Calculated properties

With a mean-field microkinetic model on rev-vdW-DF2 (worse than guessing on published processes), we obtain for thermal ALD of Co on Co(0001) using Co2(CO)8 and O2 (doses: 10 Pa for 2 s then 100 Pa for 10 s, with 5 s purges) (remark: this model missed its lab check; the growth of metal is probably false, as such processes give oxides; may miss an oxide, with no Hubbard U; the model has no sink for the precursor's carbon, so any that stays limits growth; unlimited, CVD-like growth from an endless supply of gas, with solid C favoured) a net Co atom uptake per ALD cycle at 300 °C of 170000 atoms/nm² and a net Co atom uptake per ALD cycle at 400 °C of 160000 atoms/nm².